First-principles data

[optB88-vdW] ZrTiSi2 in Pmn21, (100) surface, 7.5 Å film (remark: doubtful: it includes the strain energy of another functional's geometry): specific surface energy = 1.94 J m⁻²
[DFT-PBE] cubic Sc2O3 in Ia-3, neutral Sc vacancy (site 1 of 2), 40-atom cell, Sc-rich (remark: doubtful: it includes the strain energy of another functional's geometry): formation energy = 13.60 eV
[PBE+D3(BJ)] WMoTe₄ in Pm, atomically thin sheet, 1-layer: WF = 4.43 eV
[PET-OMAD-S (machine-learned potential)] Sc₄InGa₃N₈ in P2/m: E_f = -1.02 eV per atom
[DFT-PBEsol] cubic perovskite CsCaCl₃: calculated bandgap = 5.15 eV
[DFT-PBE] (110)-oriented NbWCr₂N₂ surface in P4mm, 8.5 Å thick film (remark: doubtful): specific surface energy = 1.93 J m⁻²
[PBE+D4] CdSbSe₃ in C2/m, atomically thin sheet, 2-layer slab (remark: doubtful: the cells may differ in a second way, such as a distortion that only some of them made, so their differences needn't come from the stated change): ionisation energy = 5.78 eV
[DFT (LDA)] Pb3Sn2S5 in C2/m, (010) surface, 5.8 Å film: CBM depth below vacuum = 3.24 eV